Computed values

When the (11$\bar{2}$0) surface plane of vanadium cobalt nickel silicide (V$_{3}$CoNi$_{2}$Si$_{3}$) (P3m1, #156) (3.7 Å film) is calculated with r²SCAN (remark: doubtful), the nearest-neighbor distance averaged over all atoms is 2.293 angstrom, the extent of the slab's atomic coordinates along the surface normal is 2.234 angstrom and the separation of the closest pair of atoms is 2.226 angstrom.
We ran LDA on a sheet of GaSBr (Pmn21) (2 layers) and found that its conduction band minimum below the vacuum level is 4.1 eV.
When a neutral missing zinc atom in Ca-Ag-Zn compound CaAg$_{2}$Zn$_{2}$ (I4/mmm, #139) (25-atom cell, from the pure elements) is calculated with PBEsol, the E$_{f}$ is 0.9 eV.
We ran mBEEF on hafnium ruthenium germanide (Hf$_{2}$RuGe$_{2}$) (P4/mbm, #127) and found that its mean density of states in a window of roughly ±0.4 eV centred on E$_{F}$ is 0.371 states/eV per atom.